Within rev-vdW-DF2, AlI adsorbed on the Al-terminated Al3Ti(110) surface is found to have a shortest bond from adsorbate Al to surface Ti of 2.53 Å, a shortest bond from adsorbate Al to surface Al of 2.90 Å and a Al-I bond length within the adsorbate of 2.50 Å.